Computed values

Rb₂BiPuTe₄ (P2/m); r²SCAN+rVV10; conduction-band effective mass: 8.90 mₑ
SrSnO3 (P21/m); DFT-r2SCAN; conduction-band effective mass: 0.43 mₑ
C₁₀H₇BF₂N₂O₂ (P-1); r²SCAN+rVV10; conduction-band effective mass: 5.90 mₑ
CsBiFeCl₆ (C2); r²SCAN+U+rVV10; conduction-band effective mass: 25.00 mₑ